crystal  symmetry  system  functional  calculated smallest direct gap [eV]
Al2PAs  R3m  +2.25% biaxial strain in the (0001) plane  HSE06  2.631
downeyite (selenium(IV) oxide)  -  ε_biax = -1% in the (001) plane  HISS  6.094
ordered BaS0.5Te0.5  P4/mmm  -  DD-PBE0  2.789
NaAlSe2  R-3m  -  LC-ωPBE  7.808